DFT results

## HfO₂(-111) (monoclinic, clean surface), surface Hf atom (bonded to 6 O, and to 2 F of the adsorbate; 1.3 Å below the adsorbate-free surface's top heavy atom) beside the adsorbed product of the step MoF6 → MoF5* + F*, adsorbed at an areal density of 0.76/nm²
r2SCAN+rVV10 results
remark: the product may have lower forms
d_min(Hf–O): 2.10 angstrom
maximum bond distance r_max(Hf–O): 2.23 angstrom
min. Hf-F bond length (F in adsorbate): 2.08 angstrom
Hf-F bond length to adsorbate (max): 2.61 angstrom